r2SCAN run on Ga3GeRu4 (space group Pmmm, no. 47) finished: enthalpy of formation = -0.32 eV/atom
r2SCAN run on Sc3Ti3N5 (space group R3m) finished: enthalpy of formation = -1.91 eV/atom
r2SCAN run on F6Mg2Ru (space group P4_2/mnm, no. 136) finished: enthalpy of formation = -2.98 eV/atom
r2SCAN run on CdO4Sb2 (space group P4_2/mbc, no. 135) finished: enthalpy of formation = -1.37 eV/atom